Simulation summary

compound  case  method  remark  initial-state S 2p3/2 binding energy shift (vs. S bound to 6 F in gaseous SF6, work function of the adsorbate-free surface added) [eV]
clean Cu(100) surface  S atom (in F3S, which has no bond to the surface; bonded to 3 F) of reacted SF6 (split into F3S (with no bond to the surface) and 3 × F (on Cu)), coverage 0.99 per nm²  r2SCAN ΔSCF on r2SCAN+rVV10 geometries  not checked against measurements; other products may be lower  -2.97